{"formula": "CaAuGa", "sg": "Pnma", "xc": "GGA-PBEsol", "density of states within about 0.4 eV of the Fermi level [states/eV per atom]": 0.483}